Crystal & Space group & Functional & Result \\
\hline
Zr3Pd4In2 & P-3m1 & r²SCAN & plasma frequency ω_p 2.15 eV; √⟨v_F²⟩ 2.51 ×10⁵ m/s; ρ_0 × λ 29.9 ×10⁻¹⁶ Ω m²; minimum plasma energy ħω_p 2.06 eV; maximum plasma frequency 2.32 eV; ρλ product along the best axis 28.8 ×10⁻¹⁶ Ω m² \\
Sc5Zr5Bi6 & Amm2 & r²SCAN & plasma frequency ω_p 2.71 eV; √⟨v_F²⟩ 3.47 ×10⁵ m/s; ρ_0 × λ 25.5 ×10⁻¹⁶ Ω m²; minimum plasma energy ħω_p 2.02 eV; maximum plasma frequency 3.63 eV; ρλ product along the best axis 16.1 ×10⁻¹⁶ Ω m² \\
YZrRu2 & Fm-3m & r²SCAN & plasma frequency ω_p 5.99 eV; √⟨v_F²⟩ 7.88 ×10⁵ m/s; ρ_0 × λ 11.2 ×10⁻¹⁶ Ω m² \\
ZnTi6N4 & Cmcm & r²SCAN & plasma frequency ω_p 2.62 eV; √⟨v_F²⟩ 2.47 ×10⁵ m/s; ρ_0 × λ 20.1 ×10⁻¹⁶ Ω m²; minimum plasma energy ħω_p 1.85 eV; maximum plasma frequency 2.94 eV; ρλ product along the best axis 16.7 ×10⁻¹⁶ Ω m² \\
NiSbSe & P2_13 & r²SCAN & plasma frequency ω_p 2.93 eV; √⟨v_F²⟩ 3.55 ×10⁵ m/s; ρ_0 × λ 22.8 ×10⁻¹⁶ Ω m² \\
Sc4RhGe8 & Pmm2 & r²SCAN & plasma frequency ω_p 3.78 eV; √⟨v_F²⟩ 5.17 ×10⁵ m/s; ρ_0 × λ 19.2 ×10⁻¹⁶ Ω m²; minimum plasma energy ħω_p 2.09 eV; maximum plasma frequency 4.74 eV; ρλ product along the best axis 12.4 ×10⁻¹⁶ Ω m² \\
Ba3AgSn3 & C2/m & r²SCAN & plasma frequency ω_p 1.78 eV; √⟨v_F²⟩ 3.34 ×10⁵ m/s; ρ_0 × λ 56.6 ×10⁻¹⁶ Ω m²; minimum plasma energy ħω_p 1.17 eV; maximum plasma frequency 2.34 eV; ρλ product along the best axis 38.0 ×10⁻¹⁶ Ω m² \\
MgGa5 & P-62m & r²SCAN & plasma frequency ω_p 10.13 eV; √⟨v_F²⟩ 13.5 ×10⁵ m/s; ρ_0 × λ 6.77 ×10⁻¹⁶ Ω m²; minimum plasma energy ħω_p 9.88 eV; maximum plasma frequency 10.61 eV; ρλ product along the best axis 6.22 ×10⁻¹⁶ Ω m² \\
Ru2AlB2 & I4/mmm & r²SCAN & plasma frequency ω_p 5.04 eV; √⟨v_F²⟩ 6.21 ×10⁵ m/s; ρ_0 × λ 13.1 ×10⁻¹⁶ Ω m²; minimum plasma energy ħω_p 0.65 eV; maximum plasma frequency 6.16 eV; ρλ product along the best axis 8.79 ×10⁻¹⁶ Ω m² \\
Ti4TaB6 & Cmmm & r²SCAN & plasma frequency ω_p 3.80 eV; √⟨v_F²⟩ 3.67 ×10⁵ m/s; ρ_0 × λ 13.5 ×10⁻¹⁶ Ω m²; minimum plasma energy ħω_p 2.71 eV; maximum plasma frequency 5.13 eV; ρλ product along the best axis 7.60 ×10⁻¹⁶ Ω m² \\
NaEuCoH6 & F-43m & r²SCAN & plasma frequency ω_p 0.56 eV; √⟨v_F²⟩ 0.98 ×10⁵ m/s; ρ_0 × λ 260 ×10⁻¹⁶ Ω m²; transport spin polarization 100 % \\
ScAg6Al6 & Immm & r²SCAN & plasma frequency ω_p 3.92 eV; √⟨v_F²⟩ 6.09 ×10⁵ m/s; ρ_0 × λ 21.1 ×10⁻¹⁶ Ω m²; minimum plasma energy ħω_p 3.50 eV; maximum plasma frequency 4.28 eV; ρλ product along the best axis 17.7 ×10⁻¹⁶ Ω m² \\
Sc2ZnSn2 & P4/mbm & r²SCAN & plasma frequency ω_p 2.71 eV; √⟨v_F²⟩ 4.04 ×10⁵ m/s; ρ_0 × λ 29.5 ×10⁻¹⁶ Ω m²; minimum plasma energy ħω_p 2.25 eV; maximum plasma frequency 2.91 eV; ρλ product along the best axis 27.5 ×10⁻¹⁶ Ω m² \\
PdAg2Au4 & Cmmm & r²SCAN & plasma frequency ω_p 7.44 eV; √⟨v_F²⟩ 10.7 ×10⁵ m/s; ρ_0 × λ 10.1 ×10⁻¹⁶ Ω m²; minimum plasma energy ħω_p 7.05 eV; maximum plasma frequency 7.65 eV; ρλ product along the best axis 9.31 ×10⁻¹⁶ Ω m² \\
FeCrIrO6 & P-31c & r2SCAN+U & plasma frequency ω_p 0.67 eV; √⟨v_F²⟩ 1.39 ×10⁵ m/s; ρ_0 × λ 163 ×10⁻¹⁶ Ω m²; minimum plasma energy ħω_p 0.52 eV; maximum plasma frequency 0.73 eV; ρλ product along the best axis 141 ×10⁻¹⁶ Ω m² \\
Y5Sb4Te & I4/m & r2SCAN+rVV10 & plasma frequency ω_p 3.19 eV; √⟨v_F²⟩ 7.40 ×10⁵ m/s; ρ_0 × λ 36.0 ×10⁻¹⁶ Ω m²; minimum plasma energy ħω_p 3.14 eV; maximum plasma frequency 3.31 eV; ρλ product along the best axis 33.4 ×10⁻¹⁶ Ω m² \\
LaNi2Zn5 & Immm & r²SCAN & plasma frequency ω_p 5.02 eV; √⟨v_F²⟩ 5.53 ×10⁵ m/s; ρ_0 × λ 11.4 ×10⁻¹⁶ Ω m²; minimum plasma energy ħω_p 4.19 eV; maximum plasma frequency 5.78 eV; ρλ product along the best axis 8.73 ×10⁻¹⁶ Ω m² \\
Sc6In2B & Fm-3m & r²SCAN & plasma frequency ω_p 1.79 eV; √⟨v_F²⟩ 1.90 ×10⁵ m/s; ρ_0 × λ 30.4 ×10⁻¹⁶ Ω m² \\
BaAg5S4 & P-1 & r2SCAN+rVV10 & plasma frequency ω_p 1.18 eV; √⟨v_F²⟩ 1.76 ×10⁵ m/s; ρ_0 × λ 66.8 ×10⁻¹⁶ Ω m²; minimum plasma energy ħω_p 0.56 eV; maximum plasma frequency 1.59 eV; ρλ product along the best axis 38.0 ×10⁻¹⁶ Ω m² \\
Ca2PdAg6 & C2/m & r²SCAN & plasma frequency ω_p 5.47 eV; √⟨v_F²⟩ 8.46 ×10⁵ m/s; ρ_0 × λ 14.4 ×10⁻¹⁶ Ω m²; minimum plasma energy ħω_p 5.13 eV; maximum plasma frequency 5.89 eV; ρλ product along the best axis 12.4 ×10⁻¹⁶ Ω m² \\
YAgGa3 & I4mm & r²SCAN & plasma frequency ω_p 4.20 eV; √⟨v_F²⟩ 9.42 ×10⁵ m/s; ρ_0 × λ 27.1 ×10⁻¹⁶ Ω m²; minimum plasma energy ħω_p 2.41 eV; maximum plasma frequency 4.86 eV; ρλ product along the best axis 20.6 ×10⁻¹⁶ Ω m² \\
Hf8C4N & R-3m & r²SCAN & plasma frequency ω_p 2.73 eV; √⟨v_F²⟩ 3.32 ×10⁵ m/s; ρ_0 × λ 23.9 ×10⁻¹⁶ Ω m²; minimum plasma energy ħω_p 1.79 eV; maximum plasma frequency 3.10 eV; ρλ product along the best axis 19.1 ×10⁻¹⁶ Ω m² \\
YPtGa5 & P4/mmm & r²SCAN & plasma frequency ω_p 6.06 eV; √⟨v_F²⟩ 8.87 ×10⁵ m/s; ρ_0 × λ 12.4 ×10⁻¹⁶ Ω m²; minimum plasma energy ħω_p 4.46 eV; maximum plasma frequency 6.72 eV; ρλ product along the best axis 10.2 ×10⁻¹⁶ Ω m² \\
SrCeTi2O6 & I-42m & r2SCAN+U & plasma frequency ω_p 2.61 eV; √⟨v_F²⟩ 3.95 ×10⁵ m/s; ρ_0 × λ 28.7 ×10⁻¹⁶ Ω m²; minimum plasma energy ħω_p 2.47 eV; maximum plasma frequency 2.87 eV; ρλ product along the best axis 24.8 ×10⁻¹⁶ Ω m² \\